Computed values

Within DFT (r2SCAN), monoclinic Hf2ZrNiPd3As4 [Pm, No. 6] is found to have a Hf 5d PDOS per atom integrated over occupied states of 3.1, a barycentre of the filled part of the Hf 5d band referenced to the Fermi energy of -3.24 eV, a Zr 4d PDOS per atom integrated over occupied states of 3.0, a barycentre of the filled part of the Zr 4d band referenced to the Fermi energy of -2.97 eV, a Ni 3d PDOS per atom integrated over occupied states of 8.9 and a barycentre of the filled part of the Ni 3d band referenced to the Fermi energy of -2.03 eV. orthorhombic La4Bi2PS [Imma, No. 74] was studied in r2SCAN+rVV10, where its La 5d PDOS per atom integrated over occupied states equals 2.0, its La 4f PDOS per atom integrated over occupied states equals 0.2, its barycentre of the filled part of the La 4f band referenced to the Fermi energy equals -1.82 eV, its Bi 6s PDOS per atom integrated over occupied states equals 1.5, its barycentre of the filled part of the Bi 6s band referenced to the Fermi energy equals -10.51 eV and its Bi 6p PDOS per atom integrated over occupied states equals 3.6. La2ZnIrO6 [P21/c] was studied in DFT (r2SCAN), where its Ir 5d PDOS per atom integrated over occupied states equals 6.7, its mean energy of the filled iridium 5d states measured from the valence band edge equals -3.44 eV, its O 2p PDOS per atom integrated over occupied states equals 4.9 and its mean energy of the filled oxygen 2p states measured from the valence band edge equals -3.80 eV. tetragonal La4ScPd15 [P4/mmm, No. 123] was studied in DFT (r2SCAN), where its La 5d PDOS per atom integrated over occupied states equals 2.2, its barycentre of the filled part of the La 5d band referenced to the Fermi energy equals -2.98 eV, its La 4f PDOS per atom integrated over occupied states equals 0.3, its barycentre of the filled part of the La 4f band referenced to the Fermi energy equals -2.46 eV, its Sc 3d PDOS per atom integrated over occupied states equals 1.6 and its barycentre of the filled part of the Sc 3d band referenced to the Fermi energy equals -2.60 eV. Within DFT (r2SCAN), PdPt9Ga2 [P4/mmm] is found to have a Pd 4d PDOS per atom integrated over occupied states of 9.2, a barycentre of the filled part of the Pd 4d band referenced to the Fermi energy of -2.81 eV, a Pt 5d PDOS per atom integrated over occupied states of 8.9, a barycentre of the filled part of the Pt 5d band referenced to the Fermi energy of -3.46 eV, a Ga 4s PDOS per atom integrated over occupied states of 1.2 and a barycentre of the filled part of the Ga 4s band referenced to the Fermi energy of -7.46 eV. Pb2Pa2Se7 [Imm2] was studied in r2SCAN+rVV10, where its Pb 6s PDOS per atom integrated over occupied states equals 1.9, its mean energy of the filled lead 6s states measured from the valence band edge equals -7.50 eV, its Pb 6p PDOS per atom integrated over occupied states equals 1.6, its Pa 6d PDOS per atom integrated over occupied states equals 2.7, its Pa 5f PDOS per atom integrated over occupied states equals 1.6 and its mean energy of the filled protactinium 5f states measured from the valence band edge equals -1.77 eV. hexagonal Ba3Sr3Sb4As2 [P-62m, No. 189] was studied in r2SCAN+rVV10, where its Ba 5p PDOS per atom integrated over occupied states equals 6.0, its mean energy of the filled barium 5p states measured from the valence band edge equals -13.37 eV, its Sb 5s PDOS per atom integrated over occupied states equals 1.8, its mean energy of the filled antimony 5s states measured from the valence band edge equals -8.42 eV, its Sb 5p PDOS per atom integrated over occupied states equals 4.4 and its mean energy of the filled antimony 5p states measured from the valence band edge equals -1.53 eV. AmSi2O2N2 [P1] was studied in DFT (r2SCAN), where its Am 6d PDOS per atom integrated over occupied states equals 0.9, its mean energy of the filled americium 6d states measured from the valence band edge equals -5.99 eV, its Am 5f PDOS per atom integrated over occupied states equals 6.9, its mean energy of the filled americium 5f states measured from the valence band edge equals -0.29 eV, its Si 3p PDOS per atom integrated over occupied states equals 1.0 and its mean energy of the filled silicon 3p states measured from the valence band edge equals -8.21 eV. Within DFT (r2SCAN), tetragonal Ba2Zn3Al4Sn [P-4m2, No. 115] is found to have a Ba 5p PDOS per atom integrated over occupied states of 5.9, a barycentre of the filled part of the Ba 5p band referenced to the Fermi energy of -13.39 eV, a Zn 3d PDOS per atom integrated over occupied states of 10, a barycentre of the filled part of the Zn 3d band referenced to the Fermi energy of -7.33 eV, an Al 3p PDOS per atom integrated over occupied states of 2.8 and a barycentre of the filled part of the Al 3p band referenced to the Fermi energy of -2.46 eV. Within DFT (r2SCAN), monoclinic Ba3Ti4Ta4O21 [C2/c, No. 15] is found to have a Ba 5p PDOS per atom integrated over occupied states of 5.9, a mean energy of the filled barium 5p states measured from the valence band edge of -10.35 eV, a Ti 3d PDOS per atom integrated over occupied states of 1.9, a mean energy of the filled titanium 3d states measured from the valence band edge of -3.15 eV, a Ta 5d PDOS per atom integrated over occupied states of 2.3 and a mean energy of the filled tantalum 5d states measured from the valence band edge of -3.71 eV. Within DFT (r2SCAN), orthorhombic SrPdCu [Imma, No. 74] is found to have a Pd 4d PDOS per atom integrated over occupied states of 9.6, a barycentre of the filled part of the Pd 4d band referenced to the Fermi energy of -3.13 eV, a Cu 3d PDOS per atom integrated over occupied states of 9.8 and a barycentre of the filled part of the Cu 3d band referenced to the Fermi energy of -2.95 eV. orthorhombic KBeTiS3 [Cmcm, No. 63] was studied in DFT (r2SCAN), where its K 3p PDOS per atom integrated over occupied states equals 6.0, its barycentre of the filled part of the K 3p band referenced to the Fermi energy equals -14.86 eV, its Ti 3d PDOS per atom integrated over occupied states equals 2.6, its barycentre of the filled part of the Ti 3d band referenced to the Fermi energy equals -2.94 eV, its S 3p PDOS per atom integrated over occupied states equals 4.8 and its barycentre of the filled part of the S 3p band referenced to the Fermi energy equals -3.93 eV. triclinic CsPb2ScBr8 [P-1, No. 2] was studied in r2SCAN+rVV10, where its Cs 5p PDOS per atom integrated over occupied states equals 6.0, its mean energy of the filled cesium 5p states measured from the valence band edge equals -6.70 eV, its Pb 6s PDOS per atom integrated over occupied states equals 2.0, its mean energy of the filled lead 6s states measured from the valence band edge equals -6.37 eV, its Pb 6p PDOS per atom integrated over occupied states equals 1.4 and its Sc 3d PDOS per atom integrated over occupied states equals 1.5. Within r2SCAN+rVV10, PdAgSb6 [C2/m] is found to have a Pd 4d PDOS per atom integrated over occupied states of 9.2, a barycentre of the filled part of the Pd 4d band referenced to the Fermi energy of -3.90 eV, an Ag 4d PDOS per atom integrated over occupied states of 9.7, a barycentre of the filled part of the Ag 4d band referenced to the Fermi energy of -5.42 eV, a Sb 5s PDOS per atom integrated over occupied states of 1.8 and a barycentre of the filled part of the Sb 5s band referenced to the Fermi energy of -9.39 eV. Within DFT (r2SCAN), rhombohedral La2Pd6Ga [R-3m, No. 166] is found to have a La 5d PDOS per atom integrated over occupied states of 1.9, a barycentre of the filled part of the La 5d band referenced to the Fermi energy of -3.17 eV, a La 4f PDOS per atom integrated over occupied states of 0.2, a barycentre of the filled part of the La 4f band referenced to the Fermi energy of -2.72 eV, a Pd 4d PDOS per atom integrated over occupied states of 9.3 and a barycentre of the filled part of the Pd 4d band referenced to the Fermi energy of -3.25 eV. Within DFT (r2SCAN), pyrochlore sodium antimonate is found to have a Sb 5s PDOS per atom integrated over occupied states of 0.7, a mean energy of the filled antimony 5s states measured from the valence band edge of -7.98 eV, a Sb 5p PDOS per atom integrated over occupied states of 1.1, a mean energy of the filled antimony 5p states measured from the valence band edge of -4.51 eV, an O 2p PDOS per atom integrated over occupied states of 5.1 and a mean energy of the filled oxygen 2p states measured from the valence band edge of -2.15 eV.